Simulation summary

r2SCAN molecular dynamics run on initially adsorbate-free Al(111) slab with F added at an areal density of 1.2 nm⁻², recoil ejection of F from the surface, PKA: outermost F with 1 F–Al bond to the surface, E_PKA = 6.61 eV, direction: outward normal, cell: 0.83 nm², temperature: 0 K, one trajectory (remark: the fragment may still share charge with the slab where its flight was stopped) finished: highest force resisting the escape of F from the surface = 3.26 eV/Å, fluorine height increase Δh at peak force = 0.36 Å, trajectory angle to the surface normal upon detachment of the fluorine = 0 deg, in-plane kinetic energy of F on leaving the surface = 0.00 eV, kinetic energy E_k of the slab as the fluorine atom comes free of the surface = 0.19 eV, largest substrate-atom displacement u_max at the instant the emitted F gets clear = 0.86 Å